With LAK on r²SCAN geometries, we obtain for an O atom (bonded to 1 Ga and 2 Zn; 3.48 Å from the defect) at an O vacancy (charge +2; the missing O was bonded to 1 In and 3 Zn; nearest metals In at 2.2 Å, Zn at 2.3 Å, Zn at 2.4 Å, Zn at 2.5 Å and Ga at 3.6 Å) in a-InGaZnO<sub>4</sub> at a low density of 5.24 g/cm³ (remark: such values missed their lab check; a learned potential made the glass; includes a lasting rearrangement of the glass) an oxygen-17 quadrupolar coupling C_Q of 4.35 MHz.
With HISS, we obtain for carbon at an interstitial site in low quartz (silica) (M<sub>tot</sub> = 0 μ_B at q = +2, M<sub>tot</sub> = 1 μ_B at q = +1) (remark: the same atoms are lower as another defect; one charge is never the lowest (negative U); such values missed their lab check) a vertical luminescence energy for conduction-band electron capture, initial defect charge +2 of 2.86 eV and an E<sub>opt</sub> (vertical), hole photoionization to the valence band from charge +2 of 6.11 eV.